At the PBEsol level, a C substitutional on Se (C_Se) in silver indium selenide (AgInSe2) [R-3m] (12.5% C) shows a calculated gap between filled and empty levels of 0.000 eV. At the r²SCAN level, a neutral vanadium vacancy (Vac_V) (6-fold site) in V-W compound V11W2 [R-3m] (52-atom cell) shows a density of states within about 0.4 eV of the Fermi level of 0.956 states/eV per atom. At the SevenNet-l3i5 (machine-learned potential) level, a neutral O interstitial in Ba3Ti2SnO9 [P-3m1] (30-atom cell, from the pure elements) shows a formation energy of 1.58 eV. According to BEEF-vdW, an Al substitutional on Sn (Al_Sn) (4-fold site) in Ca-Pt-Zn-Sn compound Ca2Pt4ZnSn3 [C222] (1 in 9) has a density of states within about 0.4 eV of the Fermi level of 0.495 states/eV per atom.